First-principles data

We ran RPBE on Ti at the Σ5 (001) twist grain boundary in fcc Cu (A = 0.64 nm² per solute) (remark: the same calculation in r2SCAN missed its lab check) and found that its segregation energy at the preferred site with respect to the substitutional position in bulk Cu (negative = exothermic) is -0.22 eV.